Calculated properties

formula, space group, case, theory, calculated band gap Eg [eV], experiment
AlCo3Mn2, "Cmmm, #65", +1.5% equibiaxial strain in (100), DFT-PBEsol, 0.00, -
TaGe2, P6222, +1.5% shear strain between [0001] and [1-100], PBEsol+SOC, 0.00, "unstrained TaGe2 (C40, P6222): band gap 0 eV (a metal, no gap)"
ordered Cd0.625Hg0.375S, "P3m1, #156", -, RS-DDH, 1.28, -
RuZr2Ge, "P2_1/m, #11", -, DFT-PBEsol, 0.00, -
Tl2GeSeTe, "P2_1/m, #11", -, hybrid DFT (HSE06), 0.89, -
Ga4CdP4Se, "R3m, #160", same cell size and shape as CdGa4As4Se, hybrid DFT (HSE06), 1.49, -
HfCdAu2Se2Te2, "Fmm2, #42", -, DD-PBE0, 0.92, -
Ti4TaNbMo6, Cm, -, hybrid DFT (HSE06), 0.00, -
NiRhHf2, "P4/mmm, #123", -, hybrid DFT (HSE06), 0.00, -
NiPdF6, "R-3, #148", +1.5% shear deformation between [0001] and [11-20], r2SCAN+rVV10, 1.43, -
Ag2GeS2Te, "Cmc2_1, #36", +1.5% shear deformation between [010] and [001], hybrid DFT (HSE06), 1.42, -
ordered Mg0.2Zn0.8Se0.4Te0.6, "I-4m2, #119", -, HISS, 2.51, -